DFT results

cubic Cu (space group Fm-3m), solute Ru on the (111) surface, vicinal (332) face without reconstruction, 11.7 Å terraces separated by close-packed B ledges (triangular microfacets), one ledge-attached Ru adatom per 7.6 Å of ledge; DFT-PBEsol (remark: converged only to about 0.04 eV); WF shift vs. the pristine surface -0.05 eV